crystal  symmetry  system  theory  remark  result
chalcopyrite BeCN2  I-42d  -  DFT-r2SCAN  -  mh* (harmonic average over directions) 0.566 m_0
FeGe2  I4/mcm, no. 140  Al_Fe center, 1 of 8 replaced  r²SCAN+rVV10  -  electronic density of states near the Fermi level (within about 0.4 eV) 0.349 states/eV per atom; spin polarisation near the Fermi level 4.82 %; total spin magnetic moment of the cell 11.13 μB; highest spin magnetic moment among all atomic sites 2.258 μB
Sn2PtSe6  P-31m  -  rev-vdW-DF2  -  compression modulus 32 GPa
MgHg2Te3  Imm2  (100) surface, 9.2 Å film  DFT-HSE06  -  surface energy σ 0.19 J m⁻²
CoIr3  P-6m2, no. 187  -  DFT-PBEsol  -  electronic density of states near the Fermi level (within about 0.2 eV) 1.089 states/eV per atom; ⟨vF⟩ 4.148 10⁵ m/s; spin polarisation near the Fermi level 6.65 %; highest spin magnetic moment among all atomic sites 1.681 μB
Zr3MgN  Pmmm, no. 47  neutral B_i center, pure-element reservoirs, 30-atom supercell  DFT-r2SCAN  -  defect formation energy -0.65 eV
SmNaSe2 (11-20)  R-3m, no. 166  d_slab = 8.4 Å  PET-OMat-S (machine-learned potential)  -  surface energy σ 0.61 J m⁻²
AgNiLaSi2 (100)  P4/nmm, no. 129  d_slab = 8.3 Å  HISS  -  workfunction 3.99 eV
SnNb6S8  P-3, no. 147  neutral v_S center (6-fold site), 30 atoms per supercell  DFT-PBEsol  doubtful  electronic density of states near the Fermi level (within about 0.4 eV) 0.346 states/eV per atom
Zn2Au2LaMg  P-3m1, no. 164  -  MACE-MPA-0 (machine-learned potential)  -  ΔHf -0.58 eV per atom
AlCoLa2O6 (11-20)  R-3, no. 148  d_slab = 5.4 Å  PBEsol+SOC  doubtful: it includes the strain energy of another functional's geometry  surface energy σ 1.34 J m⁻²
Zn2Ba (110)  Imma, no. 74  d_slab = 8.4 Å  DFT-HSE06  -  electronic density of states near the Fermi level (within about 0.2 eV) 0.637 states/eV per atom
Mn2Co3Si  Cmmm  (010) surface, 6.0 Å film  HISS  doubtful: it includes the strain energy of another functional's geometry  surface energy σ 1.51 J m⁻²
SrPdAgSi2  I-4m2  -  PET-OMat-S (machine-learned potential)  without LO-TO splitting  highest phonon wavenumber at q = 0 (without LO–TO splitting) 351 cm^-1
TiCaN2 (100)  Pmmn, no. 59  d_slab = 7.2 Å  r²SCAN+rVV10  -  IP 3.77 eV
Co4HfGe6  I-42m, no. 121  -  DFT-PBEsol  -  electronic density of states near the Fermi level (within about 0.4 eV) 0.524 states/eV per atom; Hill-averaged shear modulus GH 64.55 GPa; polycrystalline Young's modulus (Hill) 170.4 GPa; elastic constant C11 267.6 GPa; elastic constant C12 88.58 GPa; elastic constant C13 106.2 GPa
SrFe2PAs  I4mm  Pb substituting for As, 1 in 5  DFT-r2SCAN  -  energy of substitution 2.63 eV
AuV (100)  P21/m, no. 11  d_slab = 10.9 Å  PET-OMat-S (machine-learned potential)  -  surface energy σ 1.25 J m⁻²
HfBa2Te4  P21/m, no. 11  neutral v_Hf center, 28 atoms per supercell  DFT-HSE06  -  calculated largest energy gap near the Fermi level 1.030 eV; calculated highest occupied to lowest unoccupied eigenvalue gap 0.000 eV; total spin magnetic moment of the cell 2 μB; highest spin magnetic moment among all atomic sites 0.536 μB
SnCuAuAg (11-20)  P3m1, no. 156  d_slab = 6.3 Å  rev-vdW-DF2  -  workfunction 4.57 eV
BaC2 (010)  C2/c, no. 15  d_slab = 9.4 Å  optB88-vdW  -  EA 2.25 eV
Al3Ir  P63/mmc, no. 194  Pd_Ir center, with 25% palladium  DFT-r2SCAN  -  electronic density of states near the Fermi level (within about 0.4 eV) 0.220 states/eV per atom
GaCuMg6O8  P4/mmm, no. 123  neutral Cu_Mg center (site 1 of 3), pure-element reservoirs, 32-atom supercell  MS-B86bl  doubtful: it includes the strain energy of another functional's geometry  defect formation energy 4.14 eV
zinc-blende InP  F-43m  Na substituting for In, 1 in 16  DFT-HSE06  doubtful  total spin magnetic moment of the cell 0.250 μB; highest spin magnetic moment among all atomic sites 0.021 μB